Computed values

Q: What does r2SCAN on r2SCAN+rVV10 geometries give for a surface Si atom (bonded to Si and 4 Ti, and to Ta of the adsorbate; 0.1 Å below the adsorbate-free surface's top heavy atom; one of 2 alike) beside reacted TaF5 (split into F4Ta (on Si and Ti) and F (on Ti)) on bare C54-TiSi2(001) (coverage 0.64 per nm²) (remark: the thin slab distorts; the surface is metastable, as it has a lower form; other products may be lower)?
A: The Bader charge on Si in the ground state is -0.65 e and the Q_Bader of Si (final state, incl. core-hole charge) is -1.17 e.

Q: What does r2SCAN on r2SCAN+rVV10 geometries give for a surface Si atom (bonded to Cl and 2 Si, and to B of the adsorbate; 1.9 Å below the adsorbate-free surface's top heavy atom) beside reacted BH3 (inserted into a surface Si-Si bond) on 2×1-reconstructed Si(100) slab with both atoms of every dimer singly Cl-terminated (θ = 0.85 nm⁻²) (remark: other products may be lower)?
A: The Bader charge on Si in the ground state is 1.24 e and the Q_Bader of Si (final state, incl. core-hole charge) is -0.43 e.